DFT results

Crystal, Symmetry, System, Theory, Remark, Result
nickel monoaluminide (NiAl), Pm3̄m, "Nb diffusing by the vacancy mechanism, Al-site substitutional–vacancy pair, vacancy also on the Al site", PBEsol on r²SCAN geometries, not checked against measurements; in the lowest pair an atom of Ni has filled the Al vacancy and left its own site empty, solute-vacancy binding energy (positive if they attract) 0.34 eV
α-cristobalite SiO₂(101) with 4.9 × 10¹⁴ OCH₃ cm⁻², -, "etch step (*O)3Si(OCH3) + HF(g) → (*O)2SiF(OCH3) + *OH (HF breaking the Si-O back bond), 1.63 nm² supercell", r²SCAN+rVV10, -, Si-F distance at the transition state (a bond that the reaction forms) 1.96 Å; O-H distance at the transition state (a bond that the reaction forms) 1.09 Å; F-H distance at the transition state (a bond that the reaction breaks) 1.28 Å; Si-O distance at the transition state (a bond that the reaction breaks) 1.78 Å; lower bound on the transition state's imaginary frequency 459 cm-1
*CCHCHCHCC + *O → *CCCHCHCC + *OH on Rh(100), -, -, RPBE//rev-vdW-DF2, -, activation barrier from the separately adsorbed reactants 1.54 eV
bare β-Ga2O3(010), -, "Si atom (bonded to 3 C and Cl) of intact adsorbed SiMe3Cl, coverage 0.73 per nm²", r²SCAN ΔSCF on r²SCAN+rVV10 geometries, "its lab check passed, but had no case like this; the surface is metastable, as it has a lower form; at best metastable, as a reacted form is lower", "core-level Si 2p3/2 binding energy (from the vacuum level of the adsorbate-free surface, calibrated to one measured line) 107.68 eV"
amorphous Ga-Zn oxide (Ga:Zn = 5:1), -, "Ga atom (bonded to 5 O; 1.92 Å from the defect) at an O vacancy (charge +2; the missing O was bonded to 3 Ga; nearest metals Ga at 1.9 Å, Ga at 2.2 Å, Ga at 2.3 Å, Ga at 3.0 Å and Ga at 3.5 Å)", r2SCAN meta-GGA, "not checked against measurements; a learned potential made the glass; without the cell's charged background, about 0.2 eV higher per unit of positive charge; with the core hole its sign may differ", initial-state Ga 1s binding-energy shift (relative to its element's mean in the defect-free film) 0.20 eV; initial-state Ga 1s binding-energy shift (relative to the same atom without the defect) 0.32 eV
a-InGaZnO (In:Ga:Zn = 1:1:2), -, "In atom (bonded to 6 O; 2.70 Å from the defect) at interstitial H (charge +1; as a hydroxyl; nearest metals Zn at 2.5 Å, Zn at 2.5 Å, In at 2.7 Å, In at 2.7 Å and In at 2.7 Å)", LAK on r²SCAN geometries, "such values missed their lab check, which had only other elements; a learned potential made the glass; includes a lasting rearrangement of the glass; the sign means little, as η is near 1", quadrupole coupling C_Q of ¹¹⁵In -144 MHz
scission of Al(CH₃)₂ClI* into Al(CH₃)ClI* and CH₃* on Al-terminated ZrAl₃ (110) in the D0₂₃ (ZrAl3-type) structure, -, -, harmonic transition-state theory on RPBE//rev-vdW-DF2, -, "log10 of the forward rate constant in s⁻¹ (200 °C) 2.3; log10 of the forward rate constant in s⁻¹ (300 °C) 4.1; log10 of the forward rate constant in s⁻¹ (400 °C) 5.4; log10 of the backward rate constant in s⁻¹ (300 °C, per site at unit coverages) 1.4"
the reaction Hf(MeCp)2(NH2)* + H* → Hf(MeCp)(NH2)* + MeCpH* on Hf/N-terminated HfN(100), -, MeCpH: 1-methylcyclopentadiene, rev-vdW-DF2, "the saddle is only one stage's, and another may be higher; DFT didn't follow the whole path", Hf-C distance in the transition state (breaking bond) 2.33 Å; C-H distance in the transition state (forming bond) 1.71 Å; magnitude of the transition state's imaginary frequency (rigid slab) 932 cm-1; net Bader charge on the adsorbate in the transition state -0.80 e; zero-point correction to the forward barrier -0.10 eV
a-InGaZnO (In:Ga:Zn = 1:1:4), -, "Ga atom (bonded to 4 O; 2.35 Å from the defect) at interstitial H (charge -1; as a hydroxyl; nearest metals Ga at 2.4 Å, Ga at 2.6 Å, Ga at 2.6 Å, Zn at 2.7 Å and Zn at 2.8 Å)", HSE06 on r²SCAN geometries, "such values missed their lab check; a learned potential made the glass; it may ionize in a larger cell; metals trap two of the electrons, and in HSE06 such forms are almost never as stable as charge +1; includes a lasting rearrangement of the glass", quadrupole coupling C_Q of ⁷¹Ga -9.0 MHz
adsorbate-free AlSb(110), -, "reaction GaCl3(g) → GaCl2* + Cl* (dissociative adsorption; GaCl2 goes to the Sb atom and Cl to the Al atom) at two bonded surface atoms (bare Al and bare Sb), surface cell area 1.61 nm²", rev-vdW-DF2//r²SCAN+rVV10, not checked against measurements, adsorption energy before reaction (negative if bound) -2.34 eV
amorphous In-Ga-Zn oxide (In:Ga:Zn = 5:1:3), -, "In atom (bonded to 4 O; to 5 O without the defect; 2.58 Å from the defect) at an O vacancy (charge +2; the missing O was bonded to 2 In and 2 Zn; nearest metals Zn at 2.4 Å, In at 2.6 Å, Zn at 2.6 Å, In at 2.7 Å and In at 3.3 Å)", LAK on r²SCAN geometries, "such values missed their lab check, which had only other elements; a learned potential made the glass; includes a lasting rearrangement of the glass", quadrupole coupling C_Q of ¹¹⁵In 211 MHz
HCOOH adsorbed on a Ru(101̄5) slab already carrying 2.4 Me-amd per nm², -, "1.69 nm² cell, Me-amd: N,N'-dimethylacetamidinate", RPBE//rev-vdW-DF2, the same calculation in rev-vdW-DF2 missed its lab check on clean surfaces; an adsorbed state may be short-lived; the clean surface's cell may differ in width, change in adsorption energy from the clean surface (positive if weaker) 0.65 eV
"hydroxylated monoclinic HfO2(-111), with 2.3 terminal OH and 2.3 bridging OH per nm²", -, "Si atom (bonded to 2 H, and to O and Hf of the surface) of intact adsorbed SiH2, coverage 0.76 per nm²", PBEsol ΔSCF on r²SCAN+rVV10 geometries, not checked against measurements, core-level Si 2p3/2 binding-energy shift (relative to Si bonded to 2 H in gaseous SiH2) -3.48 eV
a-InGaZnO (In:Ga:Zn = 4:1:1), -, "O atom (bonded to 2 In and 1 Ga; 3.12 Å from the defect) at interstitial H (charge -1; as a hydroxyl; nearest metals Zn at 2.4 Å, In at 2.7 Å, In at 3.1 Å, Ga at 3.1 Å and Ga at 3.2 Å)", r2SCAN meta-GGA, "not checked against measurements; a learned potential made the glass; it may ionize in a larger cell; metals trap two of the electrons, and in HSE06 such forms are almost never as stable as charge +1; includes a lasting rearrangement of the glass; without the cell's charged background, about 0.2 eV higher per unit of positive charge; with the core hole its sign may differ", initial-state O 1s binding-energy shift (relative to its element's mean in the defect-free film) -0.03 eV; initial-state O 1s binding-energy shift (relative to the same atom without the defect) 0.15 eV
amorphous In-Ga-Zn oxide (In:Ga:Zn = 2:3:1), -, "O atom (bonded to 2 Ga; to 3 Ga without the defect; 1.68 Å from the defect) at interstitial H (charge -1; as a hydroxyl; nearest metals Ga at 2.3 Å, Zn at 2.5 Å, In at 2.6 Å, Ga at 3.1 Å and In at 3.1 Å)", HSE06 on r²SCAN geometries, "such values missed their lab check; a learned potential made the glass; metals trap two of the electrons, and in HSE06 such forms are almost never as stable as charge +1; includes a lasting rearrangement of the glass", quadrupole coupling C_Q of ¹⁷O -4.57 MHz
the reaction AlI3* → AlI2* + I* on Al/Sc-terminated Al3Sc(111) precovered with 3.0 (Cp) per nm², -, 2.03 nm² cell, optB88-vdW//rev-vdW-DF2, the same calculation in rev-vdW-DF2 missed its lab check on clean surfaces' barriers; may include a further rebuilding of the surface; any barrier to entering the layer is left out, energy of the transition state relative to the gas-phase reactant -0.76 eV
"heavily N-doped diamond (Fd-3m, doping concentration 5.5 × 10²¹ cm⁻³, 3.12% of C lattice sites)", -, "non-SOC calculation, ordered array of charge-neutral dopants, undoped r2SCAN cell parameters, dopant point group 3m", TASK on r²SCAN geometries, not checked against measurements, theoretical mean energy of the majority-spin N p level in the gap (above the valence band edge) 2.29 eV; theoretical bottom of the majority-spin N p level in the gap (above the valence band edge) 2.01 eV; theoretical top of the majority-spin N p level in the gap (above the valence band edge) 2.62 eV; filling of the majority-spin N p level in the gap 100 %; share on N of the majority-spin N p level in the gap 27 %
SiO₂/4H-SiC(112̄0) stack, -, Si atom (bonded to 3 O at 1.59 to 1.63 Å and 1 Si at 2.39 Å; 1.1 Å from the defect's centre; 4.2 Å into the amorphous SiO2 from the interface) at an O vacancy (charge 0; 3.1 Å into the amorphous SiO2 from the interface) in a stack, PBEsol ΔSCF on HSE06 geometries, atoms' shifts narrowly missed their lab check; one small model of the interface; the frozen core made Si's shifts 12% too large in test molecules, core-level Si 2p binding-energy shift (relative to the same atom without the defect) -0.61 eV; initial-state part of the Si 2p shift (relative to the same atom without the defect) -0.09 eV; final-state (screening) part of the Si 2p shift (relative to the same atom without the defect) -0.52 eV
Ga-Zn-O in the amorphous phase (Ga:Zn at. ratio 1:2), -, "Zn atom (bonded to 4 O; 3.36 Å from the defect) at interstitial H (charge -1; as H on metal; nearest metals Ga at 1.7 Å, Zn at 1.7 Å, Ga at 2.6 Å, Zn at 2.9 Å and Zn at 3.3 Å)", HSE06 on r²SCAN geometries, such values missed their lab check; a learned potential made the glass; usually not the lowest form at this charge, quadrupole coupling C_Q of ⁶⁷Zn 15.4 MHz
a-InGaZnO (In:Ga:Zn = 1:2:1), -, "Ga atom (bonded to 5 O; 3.86 Å from the defect) at an O vacancy (charge +2; the missing O was bonded to 1 In and 2 Zn; nearest metals Zn at 2.0 Å, In at 2.0 Å, Zn at 2.1 Å, Ga at 3.5 Å and In at 3.7 Å)", HSE06 on r²SCAN geometries, such values missed their lab check; a learned potential made the glass; includes a lasting rearrangement of the glass, quadrupole coupling C_Q of ⁷¹Ga 20.5 MHz
gallium nitride (GaN), -, "Rh substituting for Ga (Rh_Ga), charge 0, spin 1, about C3v symmetry, nucleus: Ga with 4 N at 1.94 to 1.96 Å, 3.22 Å from the atom with the most spin, mean of 3 alike", PBEsol on HSE06 geometries, -, net spin on the atom (in its Voronoi cell) 0.007 electrons
one W atom adsorbed on two Rh monolayers grown pseudomorphically on Ir(111), -, -, transition-state theory on PBEsol, not checked against measurements; the added element's arrangement is assumed, rate per path of hopping in the easiest direction (25 °C) 3100 s⁻¹; rate per path of hopping in the easiest direction (100 °C) 200000 s⁻¹; rate per path of hopping in the easiest direction (250 °C) 2.2e+07 s⁻¹; rate per path of hopping in the easiest direction (400 °C) 3e+08 s⁻¹
"a-InGaZnO₄ (low density, 5.53 g/cc)", -, "O atom (bonded to 2 In and 2 Ga; 3.35 Å from the defect) at an O vacancy with one H 2.2 Å away (charge -1; as H on metal; the missing O was bonded to 2 In and 1 Ga; the metals nearest to the vacant site are In at 1.4 Å, In at 1.9 Å, Ga at 2.9 Å, Zn at 3.0 Å and Ga at 3.1 Å)", HSE06 on r²SCAN geometries, "such values missed their lab check; a learned potential made the glass; it may ionize in a larger cell; metals trap two of the electrons, and in HSE06 such forms are almost never as stable as charge +1", quadrupole coupling C_Q of ¹⁷O -3.05 MHz
indium phosphide (InP), F4̄3m, "interstitial O at the core of the 30° Shockley partial dislocation with P core atoms, Burgers vector 1/6⟨112⟩, line along ⟨110⟩, glide plane (111), core structure: glide set, with its core atoms paired along the line, one defect per 16.7 Å of line", HSE06 on r²SCAN geometries, not checked against measurements, "most stable charge state (at the core, Fermi level at mid-gap) 0.00 e; most stable charge state (in the bulk, Fermi level at mid-gap) 0.00 e; transition level above the bulk valence band (0/-2, at the core) 1.10 eV"
Si-O scission by HF₂⁻(aq) in SiF₃-OGa(OH)₂(H₂O) (Ga silicate cluster), -, "3 extra explicit H2O, [etchant] = 1 M, associative pathway", r²SCAN-D4/SMD//B3LYP-D4, "this method missed its lab check; includes the metal's uptake of water; the metal may hold too few waters; forms with a further bridge, which can be much lower, were left out", "Gibbs energy of the fourth intermediate relative to the separated reactants (adduct, 25 °C) -31.2 kJ/mol; Gibbs energy of the fifth transition state relative to the separated reactants (Si-O breaks, 25 °C) -23.9 kJ/mol; Gibbs energy of the product complex relative to the separated reactants (25 °C) -32.4 kJ/mol"
a shorted capacitor of wurtzite AlN (0001) between Pt(111) electrodes, -, "8 cation planes thick, fcc Pt strained to fit the film, abrupt single-domain model, with 1 N removed and 1 O added for each outermost cation at its top interface, polarized away from the top interface", PBEsol on r²SCAN+rVV10 geometries, not checked against measurements; an electrode reconstructed; an electrode reconstructed in the reference capacitor; includes any change in the interface's reconstruction, "energy change from the stoichiometric interface (relative to N2 and O2 at 0 K, uncorrected) -2.98 eV per N replaced"
"Se-doped AlAs (F-43m, 6.25% of As sites substituted, 1.4×10²¹ cm⁻³)", -, "non-SOC calculation, ordered array of neutral impurities, host at its undoped r2SCAN lattice constants", TASK on r²SCAN geometries, the same calculation in HSE06 missed its lab check, theoretical change in the band gap (undoped host with as many electrons in jellium) -0.101 eV; optical effective mass (undoped host with as many electrons in jellium) 0.408 m_e; unscreened plasma energy (undoped host with as many electrons in jellium) 2.15 eV
diamond cubic Si, Fd-3m, "Au on Si's site next to interstitial Si, net spin 1 μB at charge 0 and 0 μB at charge -1, in a metastable form at charge -1", DD-r²SCAN, it has rearranged away from the named sites; one charge is never the lowest (negative U); such values missed their lab check, vertical emission energy if radiative (electron capture at charge 0) 0.07 eV; vertical photoionization energy (electron release from charge -1) 0.08 eV; vertical emission energy if radiative (hole capture at charge -1) 1.06 eV; vertical photoionization energy (hole release from charge 0) 1.08 eV
hydroxyl-covered (0001) face of alpha-Al₂O₃ bearing 15.3 bridged OH groups per square nanometre, -, "C atom (in a molecule with no bond to the surface; bonded to H and 2 C; one of 5 alike) of intact adsorbed benzaldehyde, coverage = 0.73/nm2", r²SCAN ΔSCF on r²SCAN+rVV10 geometries, "not checked against measurements; less sure, as electrons probably drifted into a level that the hole pulls down", "core-level C 1s binding-energy shift (relative to C bonded to H and 2 C in gaseous benzaldehyde, a mean over 5 such atoms) -1.14 eV; final-state (screening) part of the C 1s shift (relative to C bonded to H and 2 C in gaseous benzaldehyde, a mean over 5 such atoms) -0.97 eV"
hexagonal lanthanum oxide, -, "C substituting for O (C_O), charge 0, spin 1, on the O site with 6 La at a mean 2.73 Å, about C2h symmetry, nucleus: O with 4 La at 2.37 to 2.43 Å, 3.14 Å from the atom with the most spin, mean of 4 alike", HSE06 hybrid DFT, -, net p spin on the atom (in its PAW sphere) 0.015 electrons
wurtzite AlN, P63mc, "Mg on Al's site next to Mg on Al's site, charge 0, spin 1, about Cs symmetry, nucleus: Al with 4 N at 1.86 to 1.90 Å, 1.87 Å from the atom with the most spin, mean of 2 alike", PBEsol on HSE06 geometries, -, quadrupole coupling eQVzz/h of ²⁷Al 4.01 MHz; net spin on the atom (in its Voronoi cell) 0.000 electrons
Al₃Ni, Pnma, rearranged defect that replaces one Al with O, r2SCAN meta-GGA, -, distance from the O defect atom to the nearest Al site of the perfect lattice 1.54 Å